First-principles data

formula & case & theory & remark & result \\
\hline
rhombohedral lanthanum aluminium oxide & Co dopant on an Al site, with the pure elements as reservoirs & hybrid DFT (HSE06) & not converged with the cell's size; a hybrid suits this metal reservoir poorly; not checked against measurements & energy of formation for net charge +2 with the electron chemical potential at the VBM 3.80 eV \\
α-cristobalite SiO$_2$(101) at a hydroxyl coverage of 4.9 nm⁻² (one OH per silanol Si) & reaction O-H* + Mg(EtCp)2 → O-Mg(EtCp)* + EtCpH (first ligand exchange), 1.63 nm² cell & r²SCAN+rVV10 & - & outward dipole moment change Δμ per cell after the reaction step, relative to the surface before it, excluding any gas-phase product 0.55 e Å \\